Calculated properties

## gas-phase dissociative electron attachment e⁻ + MnCp(CO)2(NCMe) → MnCp(CO)2⁻ + MeCN, NCMe: acetonitrile
B2GP-PLYP-D3(BJ)//ωB97X-D3(BJ) results
remark: not checked against measurements; the double hybrid and the other functionals disagree; spin-contaminated
thermochemical threshold energy at 0 K: 1.08 eV

## the gas-phase dissociative electron attachment e⁻ + MoFCl5 → MoCl5⁻ + F
CCSD(T)//ωB97X-D3(BJ) results
remark: not checked against measurements; some of this molecule's thresholds have a large triples correction
thermochemical threshold energy at 0 K: -1.39 eV

## gas-phase dissociative ionization e⁻ + TaCl3(OEt) → TaCl3 + OEt⁺ (rearranged) + 2 e⁻
CCSD(T)//ωB97X-D3(BJ) results
remark: not checked against measurements; a ground state's spin is unsure
thermochemical threshold energy at 0 K: 10.87 eV

## gas-phase ion-pair formation e⁻ + SeMe(NEt2) → SeMe⁻ + NEt2⁺ (rearranged) + e⁻
ωB97M-V//ωB97X-D3(BJ) results
remark: not checked against measurements
thermochemical threshold energy at 0 K: 5.39 eV